Calculated properties

crystal	symmetry	system	theory	remark	result
Aurivillius-phase SrBi2Ta2O9	Cmc21	As on O's site, on the 8b site with 1 Ta neighbours at a mean 1.89 Å, with the pure elements as reservoirs	r2SCAN with HSE06 band edges	an unsure finite-size correction; not checked against measurements	ΔH_f (E_F = E_VBM + E_g/2) 0.20 eV; q minimizing the formation energy E_f(q) at E_F = E_g/2 above the VBM 7 e
HfSiO4	I41/amd	P on Si's site next to Ti on Hf's site, charge -2, spin 1/2, about C1 symmetry, nucleus: P with 3 O at 1.56 to 1.59 Å and 1 Si at 2.30 Å, part of the defect, 2.95 Å from the atom with the most spin	r2SCAN on HSE06 geometries	the isotropic part lacks core polarization	³¹P Fermi contact hyperfine constant 1.39 MHz; b(³¹P) (A∥ = a + 2b) 1.10 MHz
bulk BP (F-43m) in which 1.56% of the phosphorus sites are occupied by germanium (impurity density 6.7×10²⁰ cm⁻³)	-	periodic array of neutral dopants, at the undoped r2SCAN lattice, no spin-orbit coupling	LAK on r2SCAN geometries	not checked against measurements	depth of E_F below the valence-band edge for rigid undoped-host bands with the same hole count 0.231 eV; D(E_F) for rigid bands of the pure host at matched hole density 4.5e+21 per eV per cm³
adsorbate-free Pt (111) facet	-	surface Pt atom (bonded to 11 Pt, and to Al of the adsorbate; 2.2 Å below the adsorbate-free surface's top heavy atom; one of 3 alike) beside the adsorbed product of the step AlMe2* → AlMe* + Me* (earlier: AlMe3 monomer dissociates at its bond to Me), coverage 0.94 per nm²	PBEsol ΔSCF on r2SCAN+rVV10 geometries	its lab check passed, but had no case like this; one Me had left the Al atom beforehand, which the equation doesn't show; the program warned about the relaxation's electronic state; the product may have lower forms	Pt 4f7/2 binding energy (referenced to the Fermi level, calibrated to one measured line) 71.10 eV; Pt 4f7/2 chemical shift referenced to the substrate's own Pt 4f7/2 line 0.04 eV